Computed values

Cu65P35 with an amorphous structure, melted and then quenched / LDA on PBEsol geometries (remark: a learned potential made the glass) / density of states at the Fermi level 0.32 states/(eV atom)
AuAl (P2_1/m), Au randomly substituted for Al, 6.0 defects per 100 lattice sites, i.e. 12% of the Al sublattice / r²SCAN on PBEsol geometries (remark: the perfect host distorts too; a cell changed shape, which a film might not allow) / density of states at the Fermi level 0.21 states/(eV atom)
NiAl (Pm-3m), nitrogen atoms inserted at random interstitial positions, N_defects/N_sites = 6.1/100 / LDA on PBEsol geometries / density of states at the Fermi level 0.37 states/(eV atom)
MoP (P-6m2), isolated 1.11 nm thick (0001) slab, 7 atomic planes, Mo termination on each side, ordered O adsorption on the top surface at 5.5 atoms nm⁻² / DFT-r2SCAN / density of states at the Fermi level (per atom of the conductor) 0.722 states/(eV atom)
NiSi (Pnma), free-standing 0.17 nm thick (010) film, 1 atomic layer / PBEsol on rescaled r²SCAN geometries (remark: as cut, the layer is separate chains rather than a bonded sheet; partly reconstructed from the ideal cut) / density of states at the Fermi level 0.609 states/(eV atom)
Ir (Fm-3m), suspended 0.63 nm diameter [110]-oriented nanowire, 6 atoms per unit cell / PBEsol on rescaled r²SCAN geometries (remark: the relaxation wasn't fully converged; functionals differ widely on its moments) / density of states at the Fermi level 2.27 states/(eV atom)
ZrN (Fm-3m), suspended 0.78 nm diameter [100]-oriented nanowire, 18 atoms/cell, cell formula Zr9N9 / DFT-r2SCAN / density of states at the Fermi level 0.361 states/(eV atom)
Ti5Si3 (P6_3/mcm), randomly located titanium vacancy defects (V_Ti), 6.2 defects per 100 lattice sites, i.e. 10% of the Ti sublattice / LDA on PBEsol geometries / density of states at the Fermi level 0.64 states/(eV atom)
NiSi2 (Fm-3m), randomly placed Si atoms on Ni sites, 5.8 per 100 lattice sites, or 17% of the Ni sites / LDA on PBEsol geometries (remark: a cell changed shape, which a film might not allow) / density of states at the Fermi level 0.31 states/(eV atom)
NbSi2 (P6222), randomly placed Nb vacancies, 3.2 per 100 lattice sites, or 10% of the Nb sites / DFT-PBEsol / density of states at the Fermi level 0.30 states/(eV atom)
TaC (Fm-3m), randomly placed C vacancies, 2.9 per 100 lattice sites, or 6% of the C sites / DFT-PBEsol / density of states at the Fermi level 0.31 states/(eV atom)
ZrSi2 (Cmcm), Si randomly substituted for Zr, 2.9 defects per 100 lattice sites, i.e. 9% of the Zr sublattice / LDA on PBEsol geometries (remark: many defects may have changed form on relaxing) / density of states at the Fermi level 0.19 states/(eV atom)